Simulation summary

We ran DFT-r2SCAN on Sc7Mg2 [P-31m] (remark: metallic, and in good metals electrons carry most of the heat) and found that its ratio of bulk modulus to shear modulus is 2.16, its longitudinal sound velocity is 5.54 km s⁻¹, its transverse sound velocity is 2.96 km s⁻¹, its average acoustic velocity is 3.31 km s⁻¹, its Debye temperature TD is 338 K and its glass limit of κ_lat is 0.75 W/(m·K).

When monoclinic Au2 Sr3 Zn4 [No. 12] is calculated with DFT-r2SCAN (remark: metallic, and in good metals electrons carry most of the heat), the ratio of bulk modulus to shear modulus is 2.95, the longitudinal sound velocity is 3.13 km s⁻¹, the transverse sound velocity is 1.51 km s⁻¹, the average acoustic velocity is 1.70 km s⁻¹, the Debye temperature TD is 173 K and the glass limit of κ_lat is 0.40 W/(m·K).